First-principles data

A Cl-on-S substitution (Cl$_{\mathrm{S}}$) in Sc$_4$PSe$_2$S [No. 10] (on 1 of 4 sublattice sites) was studied in r2SCAN, where its density of states within about 0.4 eV of the Fermi level equals 0.471 states/eV per atom. Zn substituting for Ni in ScNi2 [Fd-3m] (25% Zn) was studied in mBEEF, where its density of states within about 0.4 eV of the Fermi level equals 0.632 states/eV per atom. Within r2SCAN, CuLaP [No. 63] is found to have a density of states within about 0.4 eV of the Fermi level of 0.577 states/eV per atom. Ti2C [P-62m] was studied in revTPSS, where its density of states within about 0.4 eV of the Fermi level equals 0.691 states/eV per atom. A neutral Pt monovacancy (V$_{\mathrm{Pt}}$) (6-fold site) in Pt$_9$Mg$_2$Ca [No. 166] (36-atom supercell) was studied in r2SCAN, where its density of states within about 0.4 eV of the Fermi level equals 0.615 states/eV per atom. BaSr2In [P4mm] was studied in HSE06, where its density of states within about 0.4 eV of the Fermi level equals 0.754 states/eV per atom. Within r2SCAN, a neutral Al-on-Ge antisite in Sr2Au4Al3Ge [P-4m2] (40-atom cell) is found to have a density of states within about 0.4 eV of the Fermi level of 0.392 states/eV per atom. Within HSE06, neutral O at an interstitial site (O$_{\mathrm{i}}$) in Bi$_3$GaAg$_3$S$_8$ [No. 166] (30-atom supercell) is found to have a density of states within about 0.4 eV of the Fermi level of 0.238 states/eV per atom.